First-principles data

Q: What does DFT (r2SCAN) give for a (0001)-oriented surface of rhombohedral TbLi<sub>3</sub>Te<sub>3</sub> in R-3?
A: The specific surface energy is 0.25 J/m^2.

Q: What does DFT (r2SCAN) give for a (001)-oriented surface of orthorhombic BiBa<sub>4</sub>S<sub>2</sub> in Cmcm?
A: The specific surface energy is 0.48 J/m^2.

Q: What does DFT-PBEsol give for a (001)-oriented surface of orthorhombic Tl<sub>2</sub>Ho<sub>5</sub>Sb<sub>2</sub> in Cmce?
A: The specific surface energy is 1.11 J/m^2.

Task: estimate the DFT (r2SCAN) result for the (151) surface of Sc2Cu5Ga3 in Cmc21.
Answer: specific surface energy 1.50 J/m^2

Task: estimate the DFT (r2SCAN) result for a (10-11)-oriented surface of hexagonal Zn<sub>3</sub>Ag<sub>2</sub>Sm in P6/mmm.
Answer: specific surface energy 1.24 J/m^2

Q: What does DFT (r2SCAN) give for a (001)-oriented surface of tetragonal AlNbPd<sub>2</sub> in P4/mmm?
A: The specific surface energy is 2.01 J/m^2.

Q: What does r²SCAN+rVV10 give for a (100)-oriented surface of cubic YLa<sub>3</sub>O in Pm-3m?
A: The specific surface energy is 1.01 J/m^2.

Q: What does DFT (r2SCAN) give for the (110) surface of CsSb2S4 in P-1?
A: The specific surface energy is 0.19 J/m^2.

Q: What does DFT (r2SCAN) give for the (211) surface of Nb2Si in I4/mcm?
A: The specific surface energy is 2.53 J/m^2.

Task: estimate the DFT (r2SCAN) result for the (001) surface of AgIn2AsTe2 in I-4m2.
Answer: specific surface energy 0.21 J/m^2

Q: What does DFT (r2SCAN) give for the (101) surface of CuMg2GaS4 in I-42m?
A: The specific surface energy is 0.67 J/m^2.

Task: estimate the DFT (r2SCAN) result for a (101)-oriented surface of orthorhombic ZrHf<sub>2</sub>N<sub>4</sub> in Pnma.
Answer: specific surface energy 1.85 J/m^2

Q: What does DFT (r2SCAN) give for a (2-1-11)-oriented surface of trigonal Zr<sub>6</sub>CN<sub>2</sub> in P-31m?
A: The specific surface energy is 1.64 J/m^2.

Q: What does DFT (r2SCAN) give for the (02-21) surface of Fe2Ni9Sb in P-3m1?
A: The specific surface energy is 1.82 J/m^2.

Task: estimate the DFT (r2SCAN) result for a (001)-oriented surface of tetragonal IrMn<sub>8</sub> in I4/mmm.
Answer: specific surface energy 1.96 J/m^2

Task: estimate the r²SCAN+rVV10 result for a (001)-oriented surface of tetragonal Zn<sub>4</sub>CsAs<sub>3</sub> in P4/mmm.
Answer: specific surface energy 0.39 J/m^2

Q: What does DFT (r2SCAN) give for the (201) surface of FeSi-type OsSi in P213?
A: The specific surface energy is 2.42 J/m^2.

Task: estimate the DFT (r2SCAN) result for a (010)-oriented surface of orthorhombic CdAg<sub>6</sub>Mg in Pmm2.
Answer: specific surface energy 0.91 J/m^2

Q: What does r²SCAN+rVV10 give for the (001) surface of Y5Sb4S in I4/m?
A: The specific surface energy is 0.70 J/m^2.

Q: What does DFT (r2SCAN) give for a (112)-oriented surface of tetragonal GaZn<sub>3</sub>Cu<sub>4</sub> in P4/mmm?
A: The specific surface energy is 1.22 J/m^2.

Task: estimate the DFT (r2SCAN) result for a (301)-oriented surface of cubic Rh<sub>4</sub>KSb<sub>12</sub> in Im-3.
Answer: specific surface energy 0.87 J/m^2

Q: What does DFT (r2SCAN) give for a (011)-oriented surface of orthorhombic CuLuSrSe<sub>3</sub> in Cmcm?
A: The specific surface energy is 0.50 J/m^2.

Q: What does DFT (r2SCAN) give for a (210)-oriented surface of A15 AuTa<sub>3</sub> in Pm-3n?
A: The specific surface energy is 2.58 J/m^2.

Task: estimate the r²SCAN+rVV10 result for a (101)-oriented surface of chalcopyrite-type SnZnP<sub>2</sub>.
Answer: specific surface energy 0.94 J/m^2

Q: What does r²SCAN+rVV10 give for a (20-1)-oriented surface of triclinic WYN<sub>2</sub> in P-1 (remark: perhaps lowered by a distortion)?
A: The specific surface energy is 1.56 J/m^2.

Task: estimate the DFT (r2SCAN) result for the (21-31) surface of SrZn5 in P6/mmm.
Answer: specific surface energy 0.95 J/m^2

Q: What does DFT (r2SCAN) give for a (110)-oriented surface of orthorhombic SnSe<sub>2</sub> in Fdd2?
A: The specific surface energy is 0.21 J/m^2.

Task: estimate the DFT (r2SCAN) result for a (210)-oriented surface of tetragonal Zn<sub>4</sub>Pt<sub>2</sub>Y in P4<sub>2</sub>/mnm.
Answer: specific surface energy 1.30 J/m^2

Q: What does r²SCAN+rVV10 give for a (100)-oriented surface of orthorhombic MgK<sub>2</sub>Te<sub>2</sub> in Ibam?
A: The specific surface energy is 0.34 J/m^2.

Q: What does r²SCAN+rVV10 give for a (111)-oriented surface of half-Heusler SnNiTi (spin-unpolarized)?
A: The specific surface energy is 2.09 J/m^2.

Q: What does DFT (r2SCAN) give for a (0001)-oriented surface of rhombohedral PbGeB<sub>2</sub>O<sub>6</sub> in R-3?
A: The specific surface energy is 0.47 J/m^2.

Task: estimate the DFT (r2SCAN) result for the (10-11) surface of BaAgZn in P-6m2.
Answer: specific surface energy 0.52 J/m^2